First-principles data

[r2SCAN+rVV10] SiN:H (amorphous, H content 20 at.%, model Si44N62H26), reaction Si-H + HF → Si-F + H2 of one molecule with one Si-H bond, at one 1.49 Å Si–H bond selected for a low product energy, attacked Si coordinated by 1 H and 3 N, leaving H by 1 Si (remark: barely checked against measurements; the glass is a bond-switching model; probably about 0.2 eV too low, to judge by coupled cluster on molecules): energy of the activated complex relative to the free gas and the bare glass = 0.85 eV, activation barrier ΔE‡ referenced to the molecule's most stable precursor state at the bond = 1.02 eV
[r2SCAN-D4/SMD//B3LYP-D4 with no outer waters] aqueous F⁻ association ([Pb(H2O)6]²⁺ + F⁻ = [PbF(H2O)3]⁺ + 3 H2O) (remark: the same calculation in ωB97M-V/SMD missed its lab check; the method's mean absolute error on like measurements is 8.8 log units): log stability constant (log₁₀ K) at 25 °C = 18.1
[PBE0-D3(BJ)/SMD//B3LYP-D4] the aqueous cleavage of the Si-O bond of Si(OH)3-OSiH3 (a cluster model of SiO2) by H3PO4 with H3O⁺, 3 further explicit waters, etchant at 1 mol/L, its parts already together, associative path (remark: this method missed its lab check): free energy of the product complex with respect to the isolated reactants at 25 °C = 22.5 kJ mol⁻¹
[RPBE on rescaled r2SCAN geometries] Rh (Fm-3m), free-standing (100) slab, 1.14 nm thick,, 6 atomic planes, ordered array of 6.9 H adatoms per nm² on the upper surface (remark: this method missed its lab check on elements' work functions): (Φ_top + Φ_bottom)/2 = 5.06 eV
[PBE0-D3(BJ)//ωB97X-D3(BJ)] gas-phase dissociative ionization e⁻ + Si(NEt2)2 → Si(NEt2)⁺ + NEt2 + 2 e⁻ (remark: not checked against measurements): thermodynamic threshold (T = 0 K) = 9.43 eV
[r2SCAN-D4//ωB97X-D3(BJ)] gas-phase dissociation Si(O)HMe → Si(O)H + CH3 (remark: not checked against measurements): ΔE_diss(0 K) = 3.31 eV
[scalar-relativistic r2SCAN] single gas-phase pair of neutral Cr and Au atoms, sign convention: + for a positive Au end, state: lowest found: dipole moment at R = 0.7 Å = -2.67 D, dipole moment at R = 0.8 Å = -2.41 D, dipole moment at R = 0.9 Å = -2.43 D, dipole moment at R = 1 Å = -2.56 D, dipole moment at R = 1.1 Å = -2.68 D, dipole moment at R = 1.2 Å = -2.78 D
[r²SCAN] In-Ga-Zn oxide (amorphous, 1:1:2 metal atomic ratio), In atom (bonded to 6 O; 3.88 Å from the defect) at interstitial H (charge -1; as H on metal; nearest metals Zn at 1.7 Å, Zn at 1.7 Å, Zn at 2.7 Å, In at 2.9 Å and Zn at 3.0 Å) (remark: not checked against measurements; a learned potential made the glass; usually not the lowest form at this charge; without the cell's charged background, about 0.2 eV higher per unit of positive charge; with the core hole its sign may differ): initial-state In 1s core-level binding energy shift relative to the In average in the defect-free film = 0.12 eV, initial-state In 1s core-level shift (CLS) from the same atom's binding energy in the pristine structure = 0.31 eV
[HSE06 + Boltzmann transport with a constant mean free path] SrAu2Sn2 intermetallic (P4/nmm), r2SCAN-relaxed structure (remark: the same calculation in r2SCAN missed its lab check): ordinary R_H (B ∥ a, B → 0, 295 K) = 4.90 ×10⁻¹⁰ m³/C, weak-field ordinary Hall constant at 295 K for a c-axis field (positive if hole-like) = -0.962 ×10⁻¹⁰ m³/C, direction-averaged ordinary low-field Hall coefficient R_H at 295 K (negative for electrons) = 2.95 ×10⁻¹⁰ m³/C
[transition-state theory on rev-vdW-DF2//r2SCAN+rVV10] disordered RuO2 layer on Ru(0001), with 3.8 OH per nm² (a model of ruthenium's native oxide), reaction Ru(tmm)(CO)3 → C7H5O3Ru* + H* (by C-H scission; Ru(tmm)(CO)3 = tricarbonyl(trimethylenemethane)ruthenium), 1.57 nm² supercell, gas pressure 10 Pa (remark: this method missed its lab check on sticking probabilities; a by-product's leaving isn't counted; includes a change of the surface's moments; its electronic state is in doubt; one patch of a glass that a learned potential made; the adsorbed molecule has a nearly broken bond; the product can fall back, so it assumes a further step that takes 1 s; with estimated vibrations): base-10 logarithm of the per-site net rate in s⁻¹ at 150 °C, assuming no competing reactions = -16.5, base-10 logarithm of the per-site net rate in s⁻¹ at 250 °C, assuming no competing reactions = -16.1, base-10 logarithm of the per-site net rate in s⁻¹ at 350 °C, assuming no competing reactions = -15.7, base-10 logarithm of the per-site net rate in s⁻¹ at 450 °C, assuming no competing reactions = -15.5
[r2SCAN on r2SCAN+rVV10 geometries] Ir(111)-(2×2) with 0.25 ML of O in fcc sites, Cl atom (bonded to Hf; one of 2 alike) of intact adsorbed HfCl4, coverage = 0.98/nm2: Cl Bader charge (ground state) = -0.60 e, final-state partial charge on Cl from Bader analysis, including the charge of the core hole = 0.06 e, gain in QTAIM electron population of the adsorbate due to the core hole (exaggerates the charge transfer) = 0.49, full span of initial-state Cl 2p3/2 XPS shifts within the set of like atoms (highest − lowest) = 0.15 eV
[PBE0-D3(BJ)//ωB97X-D3(BJ)] gaseous GaI, name: gallium monoiodide: vertical ionisation energy (VIE) = 8.98 eV